Simulation summary

Formula & Symmetry & Functional & Remark & E$_{form}$ [eV/atom] \\
\hline
PtReS$_2$Se$_2$ & P3m1 & DFT (PBEsol) & doubtful: it includes the strain energy of another functional's geometry & -0.07 \\
ordered Ga$_{0.5}$Al$_{0.5}$P$_{0.5}$As$_{0.5}$ & R3m & MS2 & - & -0.51 \\
TaNb$_2$C$_3$ & Amm2 & DFT (PBEsol) & - & -0.22 \\
ordered Sn$_{0.25}$Si$_{0.25}$Ge$_{0.5}$O$_2$ & Imm2 & LAK & doubtful: it includes the strain energy of another functional's geometry & -2.09 \\